First-principles data

Crystal & Symmetry & System & Theory & Result \\
\hline
IrTa$_{3}$Zr$_{2}$ & P6$_{3}$/mmc, No. 194 & (10-10) facet, 4.8 Å slab & DFT-r2SCAN & average nearest-neighbor distance 2.735 Å; z$_{max}$ − z$_{min}$ of the slab's atomic positions 2.786 Å; separation of the closest pair of atoms 2.557 Å \\
WSTe & Cm, No. 8 & Cl$_{Te}$ (site 2 of 4), dopant: Cl, 25% & optB88-vdW & computed ε(lowest unoccupied) − ε(highest occupied) 0.000 eV \\
ScPdAg & I4mm & (100) surface, 8.5 Å film & mBEEF & workfunction 3.68 eV \\
VTi$_{3}$C$_{2}$P$_{2}$ & P3m1, No. 156 & W$_{V}$, 1 of 4 replaced & r²SCAN+rVV10 & ΔE$_{sub}$ 0.62 eV \\